According to DFT-r2SCAN, RbCr₅S₈ [C2/m, #12] (biaxial ε∥ = +0.5%, (001) plane) has a distance from S to its farthest first-shell neighbor of 2.542 angstrom and a strain perpendicular to the (001) plane of -0.337 %.

At the DFT-HSE06 level, Li2MgCl4 [Cmmm] shows a V/N of 20 Å^3/atom.

At the CAM-B3LYP level, PbCdSe₂ [P3m1, #156] (pressure: 4 GPa) shows a calculated direct gap Eg,dir of 3.926 eV.

According to DFT-PBEsol, Na₂CdSiS₄ [I4̄2m, #121] has an εs of 7.

At the BEEF-vdW level, Ru₃Cu₂Co₇ [P3m1, #156] (lattice parameters set to Ru₃Al₂Co₇ values) shows a N(E) within ~0.4 eV of EF of 1.029 states/eV per atom, a spin polarization P close to the Fermi level of -32.39 % and a largest local magnetic moment (spin contribution) of 1.667 μ_B.

According to DFT-HSE06, NbRhPtPd [P4mm, #99] has a calculated band-gap energy of 0.0 eV.

At the DFT-HSE06 level, K₂CaCl₄ [I4/mmm, #139] shows a V/N of 33 Å^3/atom.

According to DFT-PBEsol, Nb₃Mo₂Cu₂ [R3m, #160] has a V/N of 16 Å^3/atom.